hybrid DFT (HSE06) run on BeCu2GeS4 [#82] finished: absorption edge at α = 10 μm⁻¹ = 3.132 eV, optical reflectivity at a wavelength of 589 nm = 20.51 %, refractive index at 589 nm = 2.656, 589 nm extinction coefficient = 0.000, refractive index at 193 nm = 2.852, 193 nm extinction coefficient = 1.412